- the reaction MoH(NH3)Cp2* → MoHCp2* + NH3* on Mo/N-terminated β-Mo2N(001): harmonic transition-state theory on RPBE//rev-vdW-DF2 (remark: the program warned about an electronic state) log10 kb (s⁻¹ per site, unit coverages) at 300 °C 1.5
- AlRu (No. 221), pure shear stress on the (110) plane in the [001] direction: DFT (PBEsol) shear component of the Cauchy stress at an imposed shear strain of 1.4% 1.88 GPa, shear component of the Cauchy stress at an imposed shear strain of 3.5% 4.67 GPa, shear component of the Cauchy stress at an imposed shear strain of 7% 9.02 GPa, shear component of the Cauchy stress at an imposed shear strain of 10.5% 12.8 GPa, shear component of the Cauchy stress at an imposed shear strain of 14% 15.6 GPa, shear component of the Cauchy stress at an imposed shear strain of 17.5% 17.6 GPa
- freestanding ZrO₂ membrane with (111) faces and 4 cation layers, derived from the polar oIII polymorph (Pca2_1), uncapped clean surfaces, c-axis polar: r2SCAN+rVV10 (remark: not checked against measurements; includes the effect of the field from its faces' net charge) surface excess stress per side of the slab, parallel to the 7.17 Å cell axis (negative if compressive) 3.16 N/m, half the slab's total excess 2D stress perpendicular to the 7.17 Å lattice vector (tensile positive) 2.79 N/m, magnitude of the excess shear force per unit length per face along the 7.17 Å cell edge 0.38 N/m
- layer of adsorbed CN on Ni/Si-terminated NiSi(010) (lattice parameters b < a < c), lateral cell area: 1.16 nm²: rev-vdW-DF2 (remark: not checked against measurements; lies above a mixture of thinner and denser layers in rev-vdW-DF2) adlayer formation energy per adsorbate at 8.7 nm⁻², from CH₄(g), NH₃(g) and H₂(g) 2.60 eV, adlayer formation energy per adsorbate at 10.4 nm⁻², from CH₄(g), NH₃(g) and H₂(g) 2.91 eV
- underdense amorphous InGaZnO₄ of density 5.24 g/cm³, O atom (bonded to 3 In; 2.48 Å from the defect) at interstitial H (charge +1; as a hydroxyl; nearest metals Zn at 2.4 Å, In at 2.6 Å, Zn at 2.6 Å, Zn at 2.8 Å and In at 2.9 Å): r2SCAN meta-GGA (remark: not checked against measurements; a learned potential made the glass; without the cell's charged background, about 0.2 eV higher per unit of positive charge; with the core hole its sign may differ) ΔEB(O 1s, initial state) with respect to the pristine-film O average -0.15 eV, initial-state O 1s core-level binding energy shift relative to the same atom in the defect-free structure 0.35 eV
- the reaction cyclo[CH(SiI2)CHCHCHCH]* → (Cp)* + SiI2* on Si-terminated IrSi(011) (axes b < a < c): r2SCAN+rVV10//rev-vdW-DF2 (remark: the same calculation in rev-vdW-DF2 missed its lab check) energy barrier for the surface reaction from the adsorbed initial state 0.67 eV
- amorphous SiO₂ with 4.1 OH groups/nm², C atom (in a molecule with no bond to the surface; bonded to H, C and N; one of 2 alike) of intact adsorbed imidazole, areal coverage of 0.69 per square nanometer: PBEsol ΔSCF on r2SCAN+rVV10 geometries (remark: its lab check passed, but had no case like this; one small patch, and a learned potential made the glass; the surface is metastable, as it has a lower form) binding energy Eb of the carbon 1s level with respect to the vacuum level of the surface without adsorbates (calibrated to one measured line) 290.80 eV
- clean Si(100)-p(2×2) with buckled dimers, C atom (bonded to 3 H and N; one of 10 alike) of intact adsorbed Ta(NMe2)5, areal coverage of 0.85 per square nanometer: HSE06 ΔSCF on r2SCAN+rVV10 geometries (remark: not checked against measurements; partly dissociated, with a bond stretched by over 18%; at best metastable, as a reacted form is lower) core-level C 1s binding-energy shift (relative to C bonded to 3 H and N in gaseous Ta(NMe2)5) 1.29 eV
- the reaction cyclo[C(CH2CH3)(O)CHCCHCHCH]* → CH3CH2C(O)CHCCHCHCH* on Ru(0001): harmonic transition-state theory on RPBE//rev-vdW-DF2 log10 of the rate constant of the forward reaction in s⁻¹ at 200 °C 3.9, log10 of the rate constant of the forward reaction in s⁻¹ at 300 °C 5.5, log10 of the rate constant of the forward reaction in s⁻¹ at 400 °C 6.7, base-10 logarithm of the reverse reaction rate constant in s⁻¹ at 300 °C -0.6
- β-phase Si₃N₄ (0001) surface with areal densities of 6.0 NH₂/nm² and 6.0 NH/nm², band of the rock of CH3 bonded to N (mixed with the Hf-N stretch of N bonded to two C and Hf; the 4th highest in wavenumber of 4 such; one mode per cell) at the reacting site after the step N-H* + HfCp(NMe2)3 → N-Hf(C5H5)(NMe2)2* + HNMe2, A_cell = 1.5 nm²: r2SCAN+rVV10 (remark: such values missed their lab check in r2SCAN+rVV10; the product may have lower forms; less sure, as it couples to atoms that were held) wave number (harmonic) 535 cm^-1, harmonic wavenumber after deuteration (H → D) 468 cm^-1
- the first transition state in the aqueous cleavage of the Si-N bond of Si(OH)3-NHSiF3 (a cluster model of silicon nitride) by OH⁻, 3 further explicit waters, etchant at 1 mol/L, associative path; at this point: Si-O forms and H transfer: ωB97M-V/SMD//B3LYP-D4 WBI of the Si–N bond to the leaving group 0.65, central Si atomic charge (IAO) 1.86 e, leaving-nitrogen IAO charge -1.23 e, bond order (Wiberg) of the nascent Si–O bond 0.20
- rutile GeO₂, N in an interstitial position (Nᵢ), in the lowest-energy configuration along its migration path: HSE06 hybrid DFT (remark: not checked against measurements) lowest eigenvalue of the elastic dipole tensor in charge state -1, with the Fermi level at the VBM (positive for lattice expansion) 9.7 eV, middle of the three eigenvalues of the elastic dipole P, charge state q = -1, Fermi level pinned at the VBM, P > 0 for expansion 16.0 eV, most positive principal value of the elastic dipole tensor for charge state -1, Fermi level pinned at the VBM (positive for an expansive defect) 35.8 eV